When tetragonal Sc$_3$Hf$_4$Co$_6$ [P4/m] is calculated with DFT (r2SCAN), the modulus of rigidity is 66 GPa and the Young's modulus E is 168 GPa.

When rhombohedral Na$_3$Sc$_8$Zr$_3$S$_{16}$ [R3m] is calculated with DFT (r2SCAN), the modulus of rigidity is 49 GPa and the Young's modulus E is 120 GPa.

When monoclinic NaOH [P2$_1$/c] is calculated with r²SCAN+rVV10, the modulus of rigidity is 21 GPa and the Young's modulus E is 54 GPa.

We ran DFT (r2SCAN) on orthorhombic Rb$_2$Zn$_2$ThSeS$_4$ [Cmcm] and found that its modulus of rigidity is 16 GPa and its Young's modulus E is 40 GPa.

When rubidium potassium bismuth selenide (RbK2BiSe3) [P213, cubic] is calculated with r²SCAN+rVV10, the modulus of rigidity is 10 GPa and the Young's modulus E is 24 GPa.

When orthorhombic MnPt$_2$O$_6$ [Pnnm] is calculated with r²SCAN+U, the modulus of rigidity is 108 GPa and the Young's modulus E is 279 GPa.

We ran DFT (r2SCAN) on tetragonal Ba$_{24}$Zr$_3$RuO$_{31}$S [P4mm] and found that its modulus of rigidity is 34 GPa and its Young's modulus E is 89 GPa.

When triclinic NiCr$_3$Ru$_4$(BO$_3$)$_8$ [P-1] is calculated with DFT (r2SCAN), the modulus of rigidity is 109 GPa and the Young's modulus E is 279 GPa.

We ran DFT (r2SCAN) on tetragonal Zr$_2$TiMoSi$_2$ [P-4m2] and found that its modulus of rigidity is 65 GPa and its Young's modulus E is 172 GPa.

When Cs2SbOF5 [Cm] is calculated with r²SCAN+rVV10, the modulus of rigidity is 14 GPa and the Young's modulus E is 36 GPa.

When wurtzite AlSb is calculated with r²SCAN+rVV10, the modulus of rigidity is 31 GPa and the Young's modulus E is 80 GPa. Experiment gives AlSb (zincblende, F-43m) a shear modulus of 31.1 GPa (isotropic polycrystal average) and a Young's modulus of 79.4 GPa (isotropic polycrystal average).

When LiPaO3 [R-3m] is calculated with r²SCAN+rVV10, the modulus of rigidity is 68 GPa and the Young's modulus E is 178 GPa.

When tetragonal AgCu$_3$I$_4$ [I-42m] is calculated with DFT (r2SCAN), the modulus of rigidity is 12 GPa and the Young's modulus E is 32 GPa.

We ran DFT (r2SCAN) on InSiAsO6 [P-31c] and found that its modulus of rigidity is 113 GPa and its Young's modulus E is 288 GPa.

When rhombohedral ScZrC [R-3m] is calculated with DFT (r2SCAN), the modulus of rigidity is 68 GPa and the Young's modulus E is 170 GPa.

When orthorhombic Rh$_2$BiSb [Pmn2$_1$] is calculated with r²SCAN+rVV10, the modulus of rigidity is 55 GPa and the Young's modulus E is 146 GPa.

We ran r²SCAN+U on ZnB2O4 (zinc metaborate) [I-4] and found that its modulus of rigidity is 111 GPa and its Young's modulus E is 282 GPa.

When monoclinic Bi$_5$NiPd$_{10}$Te$_7$ [Cm] is calculated with DFT (r2SCAN), the modulus of rigidity is 25 GPa and the Young's modulus E is 69 GPa.

We ran DFT (r2SCAN) on orthorhombic Mn$_4$AlB$_5$ [Cmcm] and found that its modulus of rigidity is 148 GPa and its Young's modulus E is 354 GPa.

When monoclinic LaNdGa$_2$O$_6$ [P2$_1$/m] is calculated with DFT (r2SCAN), the modulus of rigidity is 90 GPa and the Young's modulus E is 232 GPa.

When monoclinic KHf$_{20}$HTe$_8$ [Pm] is calculated with r²SCAN+rVV10, the modulus of rigidity is 24 GPa and the Young's modulus E is 59 GPa.

We ran DFT (r2SCAN) on tetragonal Pt$_2$AuAl [P4/nmm] and found that its modulus of rigidity is 48 GPa and its Young's modulus E is 134 GPa.

We ran DFT (r2SCAN) on LiMg2AlS4 [Pmn21] and found that its modulus of rigidity is 22 GPa and its Young's modulus E is 58 GPa.

When rhombohedral Ta$_8$Ir$_8$Cu$_3$Ga$_3$Sn$_5$ [R3m] is calculated with DFT (r2SCAN), the modulus of rigidity is 58 GPa and the Young's modulus E is 160 GPa.